r2SCAN meta-GGA gives tetragonal Ga2SiTe (P-4m2) a shear modulus of 36 GPa and an elastic modulus (E) of 90 GPa.
r2SCAN meta-GGA predicts that monoclinic Hf4N5 (C2/m) has a shear modulus of 139 GPa and an elastic modulus (E) of 348 GPa.